Computed values

Formula & Space group & System & Theory & Remark & Result \\
\hline
amorphous indium gallium zinc oxide with an atomic ratio of In:Ga:Zn = 1:3:6 & - & O atom (neighbours Zn at 1.86 Å (which has 4 O), Zn at 1.87 Å (4 O), Zn at 1.93 Å (4 O)), undefected host, quenched structure no. 8, broadening width 1 eV, energies corrected to reproduce the experimental peak in ZnO & LAK with a full core hole on r²SCAN geometries & such values missed their lab check; a learned potential made the glass & O K-edge absorption threshold (taken at a cross-section of 0.25 Mb) 531.74 eV; centroid energy of the O K-edge absorption spectrum between 528 and 548 eV 538.66 eV; X-ray absorption peak energy Ep (O K edge, 1st of 3 peaks) 534.7 eV; energy of the 2nd of 3 peaks in the O K-edge XANES 536.8 eV; O K-edge photoabsorption peak location (no. 3 of 3) 543.0 eV \\
polar orthorhombic (Pca21) ZrO2 with Sn on 6.25% of the cation sites & - & clamped to the polar phase's (111) plane at -2% biaxial strain, in its own lowest orientation, one quasi-random Zr30Sn2O64 cell & r²SCAN & not checked against measurements & shortest lattice parameter of the pseudocubic cell 5.038 Å; length of the middle pseudocubic axis 5.055 Å; long-axis lattice parameter of the pseudocubic cell 5.246 Å \\
GaN(10-10) with one NH₂ on each top Ga and one H on each top N, after adsorption of 8.1 HF per nm² & - & removal of one surface atom as NH3(g), cell area 0.99 nm² & r²SCAN+rVV10 & not checked against measurements; an upper bound & removal energy at the easiest site found, with any ligands taken from the surface 0.61 eV \\
SrF2 & Fm-3m & fluorite-type structure & r²SCAN & - & F Bader charge (4 Sr, 6 F coordination) -0.86 e; QTAIM atomic charge of Sr surrounded by 8 F 1.72 e \\
Ga₂O₃ (amorphous) & - & O atom (bonded to 3 Ga; 3.64 Å from the defect) at interstitial H (charge -1; as H on metal; nearest metals Ga at 1.6 Å, Ga at 2.8 Å, Ga at 2.9 Å, Ga at 3.0 Å and Ga at 3.2 Å) & HSE06 on r²SCAN geometries & such values missed their lab check; a learned potential made the glass; usually not the lowest form at this charge & nuclear quadrupole coupling constant C_Q of ¹⁷O 6.34 MHz \\
missing oxygen atom near the interface of o-HfO₂(100) on a-SiO₂ & - & distance to interface 1 = 0.6 Å, in a-SiO₂, nearest neighbors 1 × Hf, 1 × Si & HSE & one site in one model; a metastable level; this method missed its lab check; includes rebonding & ε_vert(+1 → 0) − E_VBM(orthorhombic HfO₂) 5.28 eV; reorganisation energy released in charge state 0 after vertical charge transition from +1 2.51 eV; ε_vert(0 → +1) − E_VBM(orthorhombic HfO₂) 0.33 eV; reorganisation energy released in charge state +1 after vertical charge transition from 0 2.43 eV; mass-weighted displacement ΔQ between charge states +1 and 0 13.4 amu^½ Å \\
interstitial H near the Si₃N₄/Si(111) interface & - & 5.8 Å into the Si from interface 1, bonded to 2 Si at charge +1 and to 1 Si at charge -1, EF at the Si VBM, vs. H₂ molecules & HISS & one site in one model; not checked against measurements & ΔEf, charge state +1 0.52 eV; ΔEf, charge state 0 1.67 eV; ΔEf, charge state -1 2.77 eV \\
bare Ge(001) slab with the (2×1) reconstruction & - & band of the antisymmetric Ge-H stretch of GeH3 bonded to Ge (2 modes per cell) at the reacting site after the step GeH4(g) → GeH3* + H* (at the two atoms of one dimer (bare Ge and bare Ge)), simulation cell of 2.6 nm² & GGA-PBEsol & not checked against measurements; the product may have lower forms; rough, from few k-points & in-plane IR intensity per cell (x + y) 250 km/mol \\
In-Zn-O in the amorphous phase (In:Zn at. ratio 2:1) & - & O atom (bonded to 3 In and 1 Zn at 1.93 to 2.23 Å), pristine structure from quench run 6 & r²SCAN with semicore states & such values missed their lab check; a learned potential made the glass & nuclear quadrupole coupling constant C_Q of ¹⁷O 1.87 MHz \\
amorphous In-Ga-Zn oxide (In:Ga:Zn = 4:1:1) & - & O atom (bonded to 2 In and 2 Zn; to 2 In and 1 Zn without the defect; 3.65 Å from the defect) at an O vacancy with one H 3.7 Å away (charge -1; as H on metal; the missing O was bonded to 4 In; the metals nearest to the vacant site are Ga at 1.7 Å, In at 1.7 Å, In at 1.8 Å, In at 3.2 Å and Zn at 3.6 Å) & r²SCAN & such values missed their lab check; a learned potential made the glass; it may ionize in a larger cell; metals trap two of the electrons, and in HSE06 such forms are almost never as stable as charge +1 & nuclear quadrupole coupling constant C_Q of ¹⁷O 4.24 MHz; η (EFG) 0.41 \\
regular Si-O bond near the interface of HfO2/nitrided SiO2 on Si(001) & - & 1.4 Å into the amorphous SiO2 from interface 2, the first interface of SiO2 with HfO2, total charge 0, reaction: Si-O + H2 → Si-H + H-O & r²SCAN + harmonic transition-state theory & one path at one site in one model; an end point may not be fully relaxed; the path dips below its start; the reactants have a lower arrangement; only H's modes are counted, with one too many at the saddle; no tunnelling; not checked against measurements & forward H/D kinetic isotope effect at 125 °C 0.8; forward H/D kinetic isotope effect at 400 °C 1.1 \\
gaseous SiFClBrI & - & name: bromochlorofluoroiodosilane & G0W0@ωB97X-D3(BJ)//ωB97X-D3(BJ) & - & BE of occupied level 1 (levels counted from the highest, degeneracies grouped) 10.5 eV; BE of occupied level 2 (levels counted from the highest, degeneracies grouped) 11.7 eV; BE of occupied level 3 (levels counted from the highest, degeneracies grouped) 12.2 eV; BE of occupied level 4 (levels counted from the highest, degeneracies grouped) 13.0 eV; BE of occupied level 5 (levels counted from the highest, degeneracies grouped) 13.6 eV; BE of occupied level 6 (levels counted from the highest, degeneracies grouped) 14.1 eV \\